Simulation summary

1. N-substituted t-phase ZrO<sub>2</sub> (space group P42/nmc), 3.12% of anion sites N, 1.56% of O sites vacant for charge compensation, stress-free, Zr32O61N2 cell: hybrid DFT (HSE06) (remark: not checked against measurements) theoretical energy gap (counting any defect levels) 5.01 eV
2. the gas-phase dissociation CHF2Cl⁺ → CF2Cl⁺ + H: ωB97M-V//ωB97X-D3(BJ) (remark: not checked against measurements; may be wrong, to judge by measurements) 0 K dissociation energy 0.82 eV
3. gas-phase ion-pair formation e⁻ + SiCl2(NEt2) → SiCl(NEt2)⁺ + Cl⁻ + e⁻: PBE0-D3(BJ)//ωB97X-D3(BJ) (remark: not checked against measurements) thermochemical reaction threshold ΔE(0 K) 7.48 eV
4. reaction Rh(acac)(CO)2* → Rh(CH3C(O)CHC(CH2)O)(CO)2* + H* on Rh(111) precovered with 5.1 O per nm², 1.57 nm² cell, acac: acetylacetonate: harmonic transition-state theory on RPBE//rev-vdW-DF2 (remark: may be too fast, as any rise to the separated fragments isn't counted; the reactant is unbound in this method, so this means little) lg(k<sub>fwd</sub>/s⁻¹) at 200 °C 6.0, lg(k<sub>fwd</sub>/s⁻¹) at 300 °C 7.1, lg(k<sub>fwd</sub>/s⁻¹) at 400 °C 7.9
5. pristine Mo(110), reaction AlEt3 → AlEt2* + Et* (AlEt3 = triethylaluminium) at a full inhibitor layer of butanethiol (bound by BuSH → C4H9S* + ½ H2; 5.9 per nm²), 1.54 nm² cell, gas at 10 Pa: transition-state theory on r²SCAN+rVV10 (remark: not checked against measurements; a higher saddle may lie on the way; an unconfirmed saddle; the inhibitors move aside, over an unknown barrier; with estimated vibrations) log10 of the frequency factor for reaction of the adsorbed molecule in s⁻¹ at 250 °C 10.7, lg(k/s⁻¹) for the reaction starting from the adsorbed state, 250 °C -18.5
6. LaAl (space group No. 63), r2SCAN structure, axes c < b < a: LAK ballistic conductance per unit area across the (001) plane 0.229 ×10¹⁵ S/m², ballistic conductance per unit area across the (100) plane 0.141 ×10¹⁵ S/m², ballistic conductance per unit area across the (010) plane 0.195 ×10¹⁵ S/m², ballistic conductance per unit area across the (110) plane 0.179 ×10¹⁵ S/m², ballistic conductance per unit area across the (101) plane 0.220 ×10¹⁵ S/m², ballistic conductance per unit area across the (011) plane 0.224 ×10¹⁵ S/m²
7. the gas-phase reaction SiMe4 + H2O → SiMe3(OH) + CH4: r²SCAN-D4//PBE0-D3(BJ) (remark: not checked against measurements; the barrier from the reactants' complex may be much higher) one-step barrier height in enthalpy at 298 K with respect to the free reactants 181.5 kJ/mol
8. Au_ad on free-standing ML GaSe: r²SCAN+rVV10 stable charge state at midgap Fermi level 0.00 e